DFT results

compound	symmetry	theory	remark	result
V2CoNi	P4/mmm	DFT-r2SCAN	metallic, and in good metals electrons carry most of the heat	bulk over shear modulus 2.49; longitudinal sound speed 6.45 km/s; transverse sound speed 3.30 km/s; mean sound speed 3.70 km/s; Debye temperature 486 K; minimum lattice thermal conductivity 1.4 W/(m K)
TlZnPO4	P21	DFT-r2SCAN	-	bulk over shear modulus 2.63; longitudinal sound speed 3.50 km/s; transverse sound speed 1.76 km/s; mean sound speed 1.97 km/s; Debye temperature 238 K; minimum lattice thermal conductivity 0.64 W/(m K)
HfMnZn11	C2/m	DFT-r2SCAN	-	mean Bader basin volume (Hf) 16.7 Å³; mean Bader basin volume (Mn) 12.7 Å³; mean Bader basin volume (Zn) 14.6 Å³
Ga4NiPd3	R3	DFT-r2SCAN	-	states at the Fermi level per eV per atom of its element (Ni 3d) 0.49; states at the Fermi level per eV per atom of its element (Pd 4d) 0.16; states at the Fermi level per eV per atom of its element (Ga 4s) 0.063; states at the Fermi level per eV per atom of its element (Ga 4p) 0.22
Cd2O(OH)2	P-3m1	DFT-HSE06	-	calculated band gap 2.2 eV
Rh4TaTi3	Pmma	DFT-r2SCAN	-	mean Bader charge (Ti) 1.43 e; mean Bader charge (Ta) 1.19 e; mean Bader charge (Rh) -1.37 e
tetragonal pentavanadium trisilicide	-	DFT-r2SCAN	-	interband ε2 (3 eV) 17; interband ε2 (5 eV) 8.4
Nb2Mo3	P4/mmm	DFT-r2SCAN	-	permittivity at 633 nm (ε1) -3.8; permittivity at 633 nm (ε2) 24
ZnF2·2H2O	C2/m	DFT-HSE06	-	calculated least direct gap 6.89 eV; calculated band gap with spin-orbit coupling 6.75 eV
SrAu2Sn2	C2/m	DFT-r2SCAN	-	colour CIELAB (L*) 75; colour CIELAB (a*) 5; colour CIELAB (b*) -6; colour CIELAB (C*) 8
CaLaMnO6Ti	Pc	r2SCAN+U shifted to the HSE06 gap	-	calculated onset above band gap 0.56 eV; onset of direct absorption at 10 per μm 3.99 eV; direct absorption at 589 nm 0.00 per μm; efficiency of an ideal solar cell 0.5 μm thick by direct absorption 10.1 %
Mg2P2Rh5Sc	P4/mbm	DFT-r2SCAN	-	electrons per atom (filled shells, Sc 3d) 1.8; band centre from the Fermi level (filled shells, Sc 3d) -2.57 eV; electrons per atom (filled shells, Rh 4d) 8.4; band centre from the Fermi level (filled shells, Rh 4d) -3.14 eV; electrons per atom (filled shells, P 3p) 3.5; band centre from the Fermi level (filled shells, P 3p) -6.04 eV
CrH5Na2	Pnma	DFT-r2SCAN	-	net moment 0.0 μB/atom
IrLa2Pd	P2_1/m	DFT-r2SCAN	-	electrons per atom (filled shells, La 5d) 2.1; band centre from the Fermi level (filled shells, La 5d) -2.47 eV; electrons per atom (filled shells, La 4f) 0.2; band centre from the Fermi level (filled shells, La 4f) -2.12 eV; electrons per atom (filled shells, Ir 5d) 8.1; band centre from the Fermi level (filled shells, Ir 5d) -2.36 eV
Sc2ZrZn3	P4/mmm	DFT-r2SCAN	-	interband ε2 (3 eV) 15; interband ε2 (5 eV) 5.8
InNaO6Se2	Pnma	DFT-r2SCAN	-	hole mass (along a) 1.5 m_e; hole mass (along c) 8.5 m_e; hole mass (along b) 18 m_e